DFT results

surface decomposition of SiHCH3* to SiCH3* + H* on the Si termination of CoSi2(111)
functional: harmonic transition-state theory on RPBE//rev-vdW-DF2
remark: the barrier may be too low, as DFT didn't follow the whole path
200 °C forward rate constant, log10(k/s⁻¹): 4.5
300 °C forward rate constant, log10(k/s⁻¹): 5.9
400 °C forward rate constant, log10(k/s⁻¹): 6.9
log₁₀(k_−1/s⁻¹), reverse step, per site with θ = 1 for each reacting adsorbate, T = 300 °C: 2.4

clean Ru(0001) surface, reaction Ru(tmm)(CO)3 → C7H5O3Ru* + H* (by C-H scission; Ru(tmm)(CO)3 = tricarbonyl(trimethylenemethane)ruthenium) at a full inhibitor layer of butanethiol (bound by BuSH → C4H9S* + ½ H2; 5.7 per nm²), less one molecule per cell,, cell footprint 1.57 nm²
functional: r²SCAN+rVV10
remark: an unconfirmed saddle
Bader net atomic charge of the reacting Ru at the saddle point: 0.21 e
Bader net atomic charge of the reacting C at the saddle point: -0.30 e
Bader net atomic charge of the reacting H at the saddle point: -0.01 e

clean TiN (100) facet, bis(ethylbenzene)molybdenum adsorbed on a full inhibitor layer of trimethoxy(propyl)silane (bound by Si(nPr)(OMe)3 → SiC5H13O2* + CH3O*; 1.7 per nm²), less one molecule per cell,, supercell area 1.78 nm², p_gas = 10 Pa
functional: transition-state theory on optB88-vdW//r²SCAN+rVV10
remark: not checked against measurements; its electronic state is in doubt; with estimated vibrations
lg θ_eq for molecular adsorption at 250 °C, with no reactions considered: -4.2

Sn(NMe2)4 adsorbed on bare β-Ga2O3(010), molecularly adsorbed at 0.73 per nm²
functional: r²SCAN+rVV10
remark: not checked against measurements; partly dissociated, with a bond stretched by over 18%; the surface is metastable, as it has a lower form
adsorption energy (negative if bound): -4.91 eV

gas-phase reaction HfCpCl3 → HfCpCl2 + Cl
functional: a collision-limit estimate on CCSD(T)//PBE0-D3(BJ) with Lindemann falloff
remark: not checked against measurements
upper bound on the rate constant as log10(k/s⁻¹), 300 °C, 100 Pa N2: -26.3

interfacial Sn in the Cu(111)/two-layer graphene coincidence supercell, one solute in every 0.66 nm², 12:13 surface cells coincident, 16.1° twist, graphene lattice strained by -1.5% and -1.5%
functional: RPBE+D4
remark: the same calculation in r2SCAN missed its lab check; an idealized interface, with no sites tried inside the graphene
change in ideal work of separation per segregant atom, Rice-Wang thermodynamic model, segregant on the Cu fracture surface (negative if embrittling): -0.30 eV

Ti at the symmetric Σ11 (113)[1-10] tilt GB in face-centered cubic Ir, solute concentration per unit boundary area: 1.17 nm⁻²
functional: GGA-PBEsol
remark: the same calculation in r2SCAN missed its lab check; the solute's site lies off the boundary plane
ΔE_seg of the lowest-energy segregation site vs. the most stable bulk Ir site (negative = favourable): 0.00 eV

vacuum-separated ZrO2 (001) slab containing 12 cation planes and constructed from the non-centrosymmetric orthorhombic structure (space group Pca2_1), 2 adsorbed H2O per face in a 27 Å² cell, negative face given 1 H⁺ taken from the positive face, polar direction c
functional: r²SCAN+rVV10
remark: not checked against measurements
in-plane surface stress τ in the direction of the 5.06 Å cell vector (positive in tension): 0.51 N/m
surface stress perpendicular to the 5.06 Å cell edge (tensile positive): -0.82 N/m
surface shear stress magnitude along the 5.06 Å cell vector: 1.04 N/m

monolayer WS2 with an adsorbed Co_3 cluster, not reacted with the substrate
functional: GGA-PBEsol
remark: the same calculation in r2SCAN+rVV10 missed its lab check; rests on an intact structure that is metastable against reacting with the surface
energy of the heaped or upright form less the flat-lying form: 0.78 eV

gas-phase reaction MnCp(CO)2(PEt3) → MnCp(CO)2 + PEt3
functional: a collision-limit estimate on ωB97M(2)//PBE0-D3(BJ)
remark: not checked against measurements; far from the other functionals; a ground state's spin is unsure
upper-bound log10 k(p→∞) at 200 °C, with k in s⁻¹: -15.1
upper-bound log10 k(p→∞) at 300 °C, with k in s⁻¹: -8.7
upper-bound log10 k(p→∞) at 400 °C, with k in s⁻¹: -4.2

low-density non-crystalline InGaZnO4 (mass density 5.53 g/cm³), O atom (bonded to 1 Ga and 3 Zn; 2.78 Å from the defect) at an O vacancy (charge 0; the missing O was bonded to 2 In and 1 Ga; nearest metals In at 1.5 Å, Ga at 1.7 Å, In at 2.5 Å, Zn at 3.2 Å and In at 3.5 Å)
functional: LAK on r²SCAN geometries
remark: such values missed their lab check; a learned potential made the glass
electric quadrupole coupling constant C_Q of the O-17 nucleus: -2.15 MHz

a shorted capacitor of wurtzite Al0.67Sc0.33N (0001) between W(110) electrodes, 8 cation planes thick, ordered alloy with zigzag chains of the rarer cation, bcc W strained to fit the film, abrupt single-domain model
functional: HSE06 band edges on the r²SCAN+rVV10 line-up
remark: this method missed its lab check
electron Schottky barrier height with polarization pointing away from the interface: 1.32 eV
electron barrier Φ_e at the interface with positive bound polarization charge: 1.84 eV
p-type SBH (polarization away from the interface): 2.94 eV
hole barrier height for polarization directed toward the interface: 2.42 eV